{"compound": "ordered GeSe₀.₂₅S₀.₇₅", "space_group": "No. 2", "system": "Ge-site Ta (TaGe), atomically ordered alloy, substitution at the 2i Wyckoff site, 3 neighbouring S atoms, average site–S distance 2.44 Å", "method": "DD-RSH-CAM", "shortest Ta–S bond length, q = 0 [Å]": 2.49, "displacement of Ta from the lattice site in charge state 0 [Å]": 0.79, "shortest Ta–S bond length, q = -1 [Å]": 2.46, "displacement of Ta from the lattice site in charge state -1 [Å]": 0.81, "shortest Ta–S bond length, q = -2 [Å]": 2.45, "displacement of Ta from the lattice site in charge state -2 [Å]": 0.84}